## MgNiGeO4 (Imma)
r2SCAN+U results
magnetic moment: 0.00 μ_B/atom

## AgFeV2O7 (P-1)
r2SCAN+U results
largest atom-resolved magnetic moment: 3.98 Bohr magnetons
magnetization: 0.00 T
magnetic energy difference ΔE = E_other − EFM (lowest-energy other order): -4 meV per magnetic atom

## SrRhTeO6 (P312)
HSE06 results
computed energy gap: 1.80 eV

## PaIr3 (Pm-3m)
r2SCAN+rVV10 results
incompressibility: 285 GPa

## Ti3Ta2C4 (C2/m), face: (0 0 1), rich: C
PBEsol results
surface formation energy of the most stable termination of the (001) facet at the upper limit of the carbon chemical potential: 2.38 J m-2
(001) work function (most stable termination, C-rich limit): 3.27 eV

## CsSrI3 (Cmcm)
an estimate of Ce³⁺'s light (r2SCAN+U ΔSCF and a learned potential's force constants) results
Ce(III) luminescence Stokes shift (est.): 0.11 eV
estimated spectral width of each of the two luminescence bands of trivalent cerium at 300 K: 125 meV

## HfGe (Pnma)
r2SCAN results
average energy of a set of vacancies: 1.68 eV

## BaSi (Cmcm)
r2SCAN+rVV10, for its lowest face results
γs: 0.40 J m-2
Φ: 1.74 eV

## Ag16Zn8Sn7VTe8S24 (Cm)
r2SCAN+rVV10 results
cell volume per atom: 24.2 Å3/atom

## Zr2GaC MAX phase
LDA results
cell volume per atom: 16.2 Å3/atom

## SrAl2Te2Se2 (Cccm), (011) surface
r2SCAN+rVV10 results
surface energy σ: 0.30 J m-2

## ScIn7Ga24O48 (Cm)
B3LYP results
computed energy gap: 3.62 eV

## Nd2CoSb4 (P-4m2)
r2SCAN+rVV10 results
shear modulus G: 39 GPa
Young's modulus of elasticity: 98 GPa

## HfIrZn (Cmcm)
r2SCAN results
cell volume per atom: 16.7 Å3/atom

## Cu2InBSe4 (C2), no spin
r2SCAN results
calculated density: 5.78 g/cc
cohesive energy: 3.66 eV per atom

## Y5Pd2 (C2/c)
r2SCAN results
incompressibility: 55 GPa

## Mg3ZnS4 (P-43m)
r2SCAN results
calculated density: 2.53 g/cc
signed distance to the hull of all other phases (positive above): 35 meV/atom
cohesive energy: 3.77 eV per atom

## In24OsAs7Te24 (Cm)
r2SCAN+rVV10 results
calculated density: 5.77 g/cc
signed distance to the hull of all other phases (positive above): 105 meV/atom
cohesive energy: 3.05 eV per atom
total DOS at the Fermi energy: 0.17 per eV per atom

## Zr2TiRh3(001) slab (Immm)
RPA, on RPBE's structures results
E_ads^RPA(CO): -0.93 eV

## Ga3AsTe3 (Cm)
r2SCAN+rVV10 results
E_form: -0.38 eV per atom

## ZrNb2Te6(20-1) slab (C2/m)
r2SCAN+D4 results
work function: 4.90 eV

## Pd15PtSn4 (P4/mmm)
r2SCAN results
calculated density: 11.91 g/cc
signed distance to the hull of all other phases (positive above): 14 meV/atom
cohesive energy: 4.41 eV per atom
total DOS at the Fermi energy: 0.36 per eV per atom

## SnGeSe2 (Pmc21)
optB86b-vdW results
cell volume per atom: 25.1 Å3/atom

## Cd4BeS5 (I-4)
r2SCAN+rVV10 results
calculated density: 4.60 g/cc
signed distance to the hull of all other phases (positive above): 21 meV/atom
cohesive energy: 3.31 eV per atom